Calculated properties

Hf4S [P2/c] was studied in r²SCAN, where its interband ε2 (0.5 eV) equals 26, its interband ε2 (0.75 eV) equals 28, its interband ε2 (1 eV) equals 25, its interband ε2 (1.25 eV) equals 25, its interband ε2 (1.5 eV) equals 27 and its interband ε2 (2 eV) equals 23.
Within r2SCAN+rVV10, C16H20N8O8Zn [P-1] is found to have an electrons per atom (filled shells, N 2p) of 3.7, a band centre from the valence band top (filled shells, N 2p) of -5.69 eV, an electrons per atom (filled shells, H 1s) of 0.5 and a band centre from the valence band top (filled shells, H 1s) of -7.67 eV.
Within r²SCAN, Ir2CuZn [C2/m] is found to have a states at the Fermi level per eV per atom of its element (Ir 5d) of 1.34, a states at the Fermi level per eV per atom of its element (Cu 3d) of 0.32 and a states at the Fermi level per eV per atom of its element (Zn 3d) of 0.025.
Within r²SCAN, CaGaSn [P63/mmc] is found to have an absorption of a small sphere in water (400 to 700 nm) of 10 μm²/μm³ and an absorption of a small sphere in water (700 to 1350 nm) of 1.5 μm²/μm³.